Simulation summary

In2Ga3BAs6 (Pm) | PET-OMAD-S (machine-learned potential) (remark: doubtful: the cell and its end members may not have kept one structure) | alloy formation enthalpy from the Pm parent compounds In5BAs6 and Ga5BAs6 16.75 meV per atom